{"formula": "sublimation 1/2 Al2(C3H7S)6(s) → AlC9H21S3(g) (C3H7S has SMILES CC(C)[S-])", "case": "molecular crystal, space group P-1, 1 formula unit per primitive cell, an ordered model of a disordered crystal", "xc": "r2SCAN+rVV10//rev-vdW-DF2", "remark": "the same calculation in rev-vdW-DF2 missed its lab check on differences between like compounds", "static-lattice sublimation energy [kJ mol⁻¹]": 178.4, "ΔH_subl at 298 K (est., static energy less 2RT) [kJ mol⁻¹]": 173.5}
{"formula": "the gas-phase dissociative electron attachment e⁻ + ReO2F3 → ReO2F2 + F⁻", "xc": "B2GP-PLYP-D3(BJ)//ωB97X-D3(BJ)", "remark": "not checked against measurements", "0 K thermochemical limit for the reaction [eV]": 0.90}
{"formula": "N-decorated O vacancy near the interface of amorphous Al2O3 on amorphous InGaZnO4", "case": "0.2 Å into the a-InGaZnO4 from interface 1", "xc": "hybrid DFT (HSE06)", "remark": "one site in one model", "M_tot (spin) for charge state +1 [μB]": 0.00, "nearest-neighbor distance of the N atom, to O, charge state +1 [angstrom]": 1.494, "IAO atomic charge of N for the defect in charge state +1 [e]": -0.67}
{"formula": "hydrolysis of the Si–N bond in the silicon nitride cluster model Si(NH2)2F-NHSiH3 by water in aqueous solution", "case": "associative pathway in pure water, 6 extra explicit H2O", "xc": "ωB97M-V/SMD//B3LYP-D4", "remark": "this method missed its lab check", "Gibbs free energy of association of the separated reactants into the reactant complex at 25 °C [kJ mol⁻¹]": 17.3, "relative Gibbs energy of TS1 (Si-O formation, 25 °C, separated reactants taken as zero) [kJ mol⁻¹]": 41.5, "free energy of intermediate 1 (adduct) at 25 °C with respect to the separated reactants [kJ mol⁻¹]": 33.9, "Gibbs free energy of the second intermediate (adduct) relative to the separated reactants at 25 °C [kJ mol⁻¹]": 59.8, "relative Gibbs energy of intermediate 3 (adduct, 25 °C, separated reactants = 0) [kJ mol⁻¹]": -31.2, "relative Gibbs energy of TS4 (hydrogen transfer, 25 °C, separated reactants taken as zero) [kJ mol⁻¹]": 27.5}
{"formula": "the gas-phase dissociative ionization e⁻ + LaCl2(NCO) → LaCl(NCO) + Cl⁺ + 2 e⁻", "xc": "B2GP-PLYP-D3(BJ)//ωB97X-D3(BJ)", "remark": "not checked against measurements", "0 K thermochemical limit for the reaction [eV]": 18.15}
{"formula": "amorphous In-Zn mixed oxide with a molar In-to-Zn ratio of 1:1", "case": "O atom (neighbours Zn at 1.91 Å (which has 3 O), Zn at 1.95 Å (4 O), In at 2.12 Å (6 O); 2.74 Å from the defect) at interstitial H (charge 0; as H on metal; nearest metals Zn at 1.6 Å, Zn at 1.9 Å, In at 2.4 Å, Zn at 3.1 Å and Zn at 3.2 Å)", "xc": "LAK on r2SCAN geometries", "remark": "a learned potential made the glass; the structure isn't a minimum in HSE06; this form is never the stable one in HSE06", "¹⁷O isotropic hfcc [MHz]": -25.1, "smallest-magnitude principal value of the ¹⁷O hyperfine tensor [MHz]": -5.6, "¹⁷O hyperfine principal value (intermediate in magnitude) [MHz]": -6.1, "largest-magnitude ¹⁷O A-tensor principal component [MHz]": -63.7}
{"formula": "4H-silicon carbide", "case": "rhodium-for-carbon substitution (Rh_{C}), 4H polytype, quasicubic carbon site, +1 charge state", "xc": "r2SCAN + T-matrix", "remark": "not checked against measurements; the defect's scattering is probably a little low; a weak resonance can come from the cell's size", "resonance frequency for phonon scattering [THz]": 2.3}
{"formula": "Mn at the coincidence interface of Rh(111) with O-terminated α-quartz SiO2(0001)", "case": "one solute atom per 0.81 nm², matched at 13:4 surface cells, rotated by 13.9°, SiO2 strained by -1.5% and -1.5%", "xc": "DFT (r2SCAN)", "remark": "this method missed its lab check; an idealized interface, with no sites tried inside the SiO2; the host has moments that may be an artifact; the fracture surfaces are metastable; the bare oxygen-rich face may have a lower form", "ΔW_sep per solute atom (Rice-Wang), solute on the Rh fracture surface, negative for embrittlement [eV]": 0.20, "W_sep(segregated) − W_sep(clean), solute on the Rh free surface [J/m²]": 0.04}
{"formula": "theta-alumina", "sg": "C2/m, No. 12", "case": "nitrogen-vacancy pair (N_{O}–Vac_{O}), in the energetically most favorable arrangement on its migration route", "xc": "DFT-PBEsol", "remark": "a rival form or path lies close; not checked against measurements", "lowest principal elastic dipole moment at charge +1 and EF = Ev (positive sign: defect expands the lattice) [eV]": 1.0, "intermediate principal value of the elastic dipole tensor (positive = expansive) for charge state +1, Fermi level at the VBM [eV]": 2.8, "largest principal elastic dipole component, q = +1, Fermi level referenced to and set at the VBM (positive sign for lattice dilation) [eV]": 8.7}
{"formula": "diamond-cubic germanium", "sg": "Fd-3m, No. 227", "case": "vacancy (Vac_{Ge}), overall spin moment 0 μB when the defect charge is 0, 1 μB when it is -1", "xc": "HISS", "remark": "the spin is unsure; such values missed their lab check", "Franck–Condon relaxation energy in charge state 0 after a vertical transition from charge state -1 [eV]": 0.08, "electron–phonon coupling strength (Huang–Rhys factor) in charge state 0, from the geometry of charge state -1": 8.6, "effective vibrational energy ħΩ of the charge 0 state along the 0/-1 configuration coordinate [meV]": 10, "Franck–Condon relaxation energy in charge state -1 after a vertical transition from charge state 0 [eV]": 0.11, "electron–phonon coupling strength (Huang–Rhys factor) in charge state -1, from the geometry of charge state 0": 10, "effective vibrational energy ħΩ of the charge -1 state along the 0/-1 configuration coordinate [meV]": 11}
{"formula": "gaseous SiH3(OiPr)", "case": "name: isopropoxysilane", "xc": "PBE0-D3(BJ)//ωB97X-D3(BJ)", "remark": "not checked against measurements", "first vertical ionization energy [eV]": 9.99, "ionization energy (adiabatic) [eV]": 9.49}
{"formula": "isolated neutral F–Zr atom pair", "case": "collision: head-on, energy: CM frame, electronic state: lowest found", "xc": "scalar-relativistic r2SCAN", "remark": "not checked against measurements; r2SCAN's free Zr atom has a configuration that isn't the lowest in CCSD(T)", "internuclear separation at closest approach for E = 1 eV [angstrom]": 1.386, "internuclear separation at closest approach for E = 3 eV [angstrom]": 1.345, "internuclear separation at closest approach for E = 10 eV [angstrom]": 1.241, "internuclear separation at closest approach for E = 30 eV [angstrom]": 1.076, "internuclear separation at closest approach for E = 100 eV [angstrom]": 0.855}
{"formula": "aqueous cleavage of the Ge-O bond of GeH(GeH3)2-OH (a cluster model of germanium) by F⁻", "case": "1 M etchant, 3 more waters treated explicitly, associative channel", "xc": "PBE0-D3(BJ)/SMD//B3LYP-D4", "remark": "this method missed its lab check", "Gibbs free energy of association of the separated reactants into the reactant complex at 25 °C [kJ mol⁻¹]": 23.2, "free energy of intermediate 1 (adduct) at 25 °C with respect to the separated reactants [kJ mol⁻¹]": 51.8, "Gibbs free energy of the second intermediate (adduct) relative to the separated reactants at 25 °C [kJ mol⁻¹]": 77.4, "Gibbs free energy of the product complex relative to the separated reactants at 25 °C [kJ mol⁻¹]": 52.0}
{"formula": "fivefold-coordinated site on GaF3(01-12)", "case": "reaction Ga(Me2amd)* + 2 F* → Ga vacancy + GaF2(Me2amd)(g) (Me2amd = N,N'-dimethylacetamidinate) at a top Ga atom (originally bonded to 5 F), simulation cell with a 2.01 nm² cross-section parallel to the surface", "xc": "rev-vdW-DF2//r2SCAN+rVV10", "remark": "not checked against measurements", "etch product desorption energy [eV]": 4.48}
{"formula": "monoclinic hafnium oxide", "case": "vacancy-hydrogen pair (Vac_{Hf}–H_{i}), charge -3, C1 symmetry, atom: the defect's H, with 1 O as neighbours", "xc": "DFT (r2SCAN)", "largest wavenumber from the one-atom partial Hessian (rest of the lattice frozen) [1/cm]": 3212, "Einstein wavenumber along the intermediate principal axis (all other atoms fixed) [1/cm]": 983, "Einstein wavenumber along the softest principal axis (all other atoms fixed) [1/cm]": 689}
{"formula": "pristine am-InGaZnO4 surface", "case": "surface O atom (bonded to 2 Ga, and to Zn of the adsorbate; 0.3 Å below the adsorbate-free surface's top heavy atom) beside intact adsorbed ZnMe2, adsorbate coverage of 0.86 per nm²", "xc": "HSE06 ΔSCF on r2SCAN+rVV10 geometries", "remark": "its lab check passed, but had no case like this; one small patch, and a learned potential made the glass; at best metastable, as a reacted form is lower", "BE(O 1s) relative to E_vac of the surface prior to adsorption (single-line experimental calibration) [eV]": 536.55, "binding energy offset of the oxygen 1s photoemission peak from the substrate's own peak [eV]": 0.50}